Computed values

## Ta4Cr (I4/m)
DFT-r2SCAN results
average volume per atom: 17 Å3/atom